Computed values

Compound; Case; Theory; ¹³C hyperfine A-tensor eigenvalue closest to zero [MHz]; ¹³C hyperfine tensor eigenvalue with the second-largest absolute value [MHz]; A(¹³C) principal value (largest in magnitude) [MHz]; Core contribution to A_iso(¹³C) [MHz]
cubic diamond (carbon); complex formed by a substitutional Al atom and a substitutional N atom, charge -1, spin 1/2, about Cs symmetry, nucleus: C with 4 C at 1.53 to 1.55 Å, 2.35 Å from the atom with the most spin, mean of 2 alike; DFT-HSE06; 36.9; 37.1; 46.0; -2.07